ωB97M-V without VV10//ωB97X-D3(BJ) gives gaseous Ru(NH2) (name: amidoruthenium) a magnitude of the dipole moment of 1.60 D.
B3LYP-D4/C-PCM predicts that the first transition state along the H$_{3}$PO$_{4}$-mediated Si–N hydrolysis pathway of an aqueous Si(OH)$_{3}$-N(CH$_{3}$)$_{2}$ cluster representing SiCN (3 further explicit waters, etchant at 1 mol/L, associative path; at this point: Si-O forms) has an internuclear distance of the scissile Si–N bond to the leaving group of 1.892 Å, an absolute value of the imaginary frequency of 154 1/cm, an incipient Si–O bond length of 2.297 Å and an angle between the forming bond and the leaving-group bond of 177 degrees.
harmonic transition-state theory on rev-vdW-DF2 gives the elementary step CHCNH$_{2}$* + * → CCNH$_{2}$* + H* on Co(0001) (remark: this method missed its lab check on barriers) a log10 of the forward rate constant in s⁻¹ at 200 °C of 5.2, a log10 of the forward rate constant in s⁻¹ at 300 °C of 6.7, a log10 of the forward rate constant in s⁻¹ at 400 °C of 7.8, a log10(k$_{rev}$/s⁻¹) at 300 °C, per site at unit coverages of 7.8 and a log10 of the reaction probability per gas-surface collision at 300 °C of 0.0.
transition-state theory on r2SCAN-D4//PBE0-D3(BJ) predicts that the gas-phase reaction AlH3(NEtMe2) + HF → AlH2F(NEtMe2) + H2 (remark: not checked against measurements; the reactants first form a complex; the barrier from the reactants' complex may be much higher) has a log10 of the rate per molecule in s⁻¹ at a co-reactant partial pressure of 100 Pa and 200 °C of 4.1, a log10 of the rate per molecule in s⁻¹ at a co-reactant partial pressure of 100 Pa and 300 °C of 3.7 and a log10 of the rate per molecule in s⁻¹ at a co-reactant partial pressure of 100 Pa and 400 °C of 3.5.
r2SCAN gives a Zn atom (bonded to 4 O at 1.92 to 2.06 Å) in reduced-density amorphous InGaZnO$_{4}$ (ρ = 5.24 g cm⁻³) (defect-free, melt-quenched sample 4) (remark: such values missed their lab check; a learned potential made the glass) a C_Q (e²qQ/h) of ⁶⁷Zn of 26.2 MHz and an EFG asymmetry parameter η of 0.34.
ωB97X-D3(BJ) gives gaseous MoCl(CO)⁻ (quintet, anion of: carbonylchloromolybdenum) a zero point energy (ZPE) of 0.218 eV, a lowest harmonic vibrational frequency of 50 1/cm and a highest normal-mode frequency (harmonic) of 1851 1/cm.
CCSD(T)//PBE0-D3(BJ) gives the gas-phase reaction AlEt2Cl + H2O → AlEtCl(OH) + C2H6 (remark: not checked against measurements; the reactants first form a complex; the barrier from the reactants' complex may be much higher) an apparent enthalpy barrier of the single step at 298 K, relative to infinitely separated reactants of -11.4 kJ/mol.
HISS predicts that interstitial oxygen in amorphous indium gallium zinc oxide (In:Ga:Zn = 2:1:2) (where the defect of charge 0 is a peroxide species, first O coordinated to Zn at 1.95 Å and In at 2.14 Å, second to In at 2.17 and 2.34 Å, E$_{F}$ at the bottom of the conduction band, with respect to 1/2 O$_{2}$) (remark: a learned potential made the glass; not checked against measurements, and a related check on crystals missed; a single hole may be bound too weakly; one site in one model) has a defect formation energy E^f[X^q] for q = -1 of 0.34 eV.